{"compound": "cubic ordered Mg₀.₇₅Zn₀.₂₅S", "space_group": "P4̄3m", "method": "PET-OMat-S (machine-learned potential)", "energy of mixing from ZnS and MgS in the F-43m structure [meV/atom]": 9.737}